When ordered Mg0.5Zn0.5SiSb1.5P0.5 (space group P1) (under uniaxial strain of +0.8% in the [001] direction) is calculated with PET-MAD-S 1.6+D3(BJ) (machine-learned potential), the volume is 25.9 Å³ per atom.
When theta-manganese mononitride (biaxially strained by +2.4% in the (001) plane) is calculated with HSE06, the volume is 9.7 Å³ per atom.
We ran r²SCAN on Sc4SnO8 (space group C2/m) (using the Sc4GeO8 cell parameters) (remark: without LO-TO splitting) and found that its highest zone-center phonon is 752 cm⁻¹.
When Na3HgF6 (space group R3) (under an applied pressure of 4 GPa) is calculated with PBEsol (remark: doubtful: the average over energy may be far from the value at the Fermi level itself, and can even change the other way), the density of states within about 0.2 eV of the Fermi level is 1.001 states/eV per atom.
When ordered BeSiP1.5Sb0.5 (space group C2) is calculated with HSE06, the electron effective mass is 0.28 electron masses.
We ran LDA on AgZn4Al2 (space group C2/m) (using the MgZn4Al2 cell parameters) (remark: doubtful) and found that its density of states within about 0.2 eV of the Fermi level is 0.340 states/eV per atom.
When Hf3PbO8 (space group Immm) is calculated with r²SCAN, the longest distance from Hf to its first shell of neighbours is 2.106 Å.
When ordered Mg0.75Cd0.25F2 (space group Immm) is calculated with PBEsol, the mean electronic relative permittivity is 2.194 and the long-wavelength refractive index (mean over directions) is 1.481.
We ran PBEsol on Rh4NiAu (space group P4/mmm) and found that its bulk modulus is 252 GPa.
When ordered LuIn0.5Ga0.5N2 (space group Amm2) is calculated with PBEsol, the electron effective mass is 0.22 electron masses.
We ran HSE06 on BaMgS2 (space group Cmcm) (remark: without LO-TO splitting) and found that its highest zone-center phonon is 408 cm⁻¹.
When ZnAl5 (space group P-1) is calculated with HSE06, the calculated band gap is 0.00 eV.